Simulation summary

PBEsol predicts that CoGe₂ (cobalt digermanide) (Cmce) ([001]–[100] shear strain: +1.8%) has a lowest zone-center optical phonon frequency (negative if imaginary) of 112.3 cm-1.

r2SCAN gives B2 Ba3 O12 Ti3 (P6̄2m) a lowest zone-center optical phonon frequency (negative if imaginary) of -154.9 cm-1, a mean electronic dielectric constant ε∞ of 4.589, a n_avg (long-wavelength limit, mean over directions) of 2.142 and a birefringence Δn (ne − no) of 0.177.

PET-OMat-S (machine-learned potential) predicts that Cu2 Ni1 Si1 (I4̄m2) has a lowest zone-center optical phonon frequency (negative if imaginary) of 133.3 cm-1.

r2SCAN predicts that CoNiZn2 (P4/mmm) has a lowest zone-center optical phonon frequency (negative if imaginary) of 92.96 cm-1.